{"formula": "C on the Si site at the tetragonal MoSi₂(110)/Ru(0001) coincidence interface", "case": "Si site, d = 1.3 Å from interface, 1.24 nm²/solute atom, surface cells 7:19, twist θ = 4.2°, ε(Ru) = 1.6% and 1.3%", "xc": "DFT-r2SCAN", "remark": "not checked against measurements; an idealized interface, with no sites tried inside the Ru", "E_seg vs. substitutional solute in bulk MoSi₂ (E_seg < 0: segregation favored) [eV]": -1.16}